| Compound | Space group | Functional | Result |
|---|---|---|---|
| GaBa6N | R-3, rhombohedral | r2SCAN meta-GGA | nearest-neighbour Ba–N distance 2.79 angstrom; nearest-neighbour Ba–Ga distance 3.42 angstrom |
| NpSrK2S4 | P2/m, monoclinic | r2SCAN+rVV10 | nearest-neighbour Np–S distance 2.68 angstrom; nearest-neighbour Sr–S distance 2.95 angstrom; nearest-neighbour K–S distance 3.12 angstrom |
| LaRh3Sb2 | C2/m | r2SCAN meta-GGA | nearest-neighbour Rh–Sb distance 2.54 angstrom; nearest-neighbour La–Sb distance 3.22 angstrom |
| Mo3B | Cmcm, orthorhombic | r2SCAN meta-GGA | nearest-neighbour Mo–B distance 2.30 angstrom |
| antifluorite Rb2Te | Fm-3m, cubic | r2SCAN+rVV10 | nearest-neighbour Rb–Te distance 3.67 angstrom |
| RuCrAs | P-62m, hexagonal | r2SCAN meta-GGA | nearest-neighbour Ru–As distance 2.43 angstrom; nearest-neighbour Cr–As distance 2.60 angstrom |
| NdYCl3 | C2/m | r2SCAN+rVV10 | nearest-neighbour Y–Cl distance 2.74 angstrom; nearest-neighbour Nd–Cl distance 2.78 angstrom |
| HfTiMnFe | F-43m | r2SCAN meta-GGA | nearest-neighbour Hf–Fe distance 2.73 angstrom; nearest-neighbour Hf–Mn distance 2.73 angstrom; nearest-neighbour Ti–Mn distance 2.73 angstrom |
| VHf2B6 | P6/mmm, hexagonal | r2SCAN meta-GGA | distance between nearest boron atoms 1.75 angstrom; nearest-neighbour V–B distance 2.44 angstrom; nearest-neighbour Hf–B distance 2.47 angstrom |
| GaZn3Cu2 | C2/m, monoclinic | r2SCAN meta-GGA | nearest-neighbour Cu–Ga distance 2.49 angstrom; nearest-neighbour Cu–Zn distance 2.49 angstrom; distance between nearest zinc atoms 2.52 angstrom |
| InCu5Pt6 | P2/m, monoclinic | r2SCAN meta-GGA | nearest-neighbour Pt–Cu distance 2.62 angstrom; nearest-neighbour Pt–In distance 2.70 angstrom |
| Al5CoNb | P4/mmm, tetragonal | r2SCAN meta-GGA | nearest-neighbour Co–Al distance 2.40 angstrom; distance between nearest aluminum atoms 2.59 angstrom; nearest-neighbour Nb–Al distance 2.82 angstrom |
| C15H14BrN3O2S | P-1, triclinic | r2SCAN+rVV10 | nearest-neighbour H–O distance 0.99 angstrom; nearest-neighbour H–N distance 1.02 angstrom; nearest-neighbour C–H distance 1.08 angstrom; nearest-neighbour C–N distance 1.29 angstrom; nearest-neighbour C–O distance 1.35 angstrom; distance between nearest carbon atoms 1.37 angstrom |
| TlNi2Y | Pmma, orthorhombic | r2SCAN meta-GGA | distance between nearest nickel atoms 2.47 angstrom; nearest-neighbour Y–Ni distance 2.64 angstrom; nearest-neighbour Ni–Tl distance 2.66 angstrom |
| TmLiFr2At6 | Fm-3m, cubic | r2SCAN+rVV10 | nearest-neighbour Li–At distance 3.03 angstrom; nearest-neighbour Tm–At distance 3.05 angstrom; nearest-neighbour Fr–At distance 4.30 angstrom |
| Ca3(PO4)2 | Amm2 | r2SCAN meta-GGA | nearest-neighbour P–O distance 1.51 angstrom; nearest-neighbour Ca–O distance 2.26 angstrom |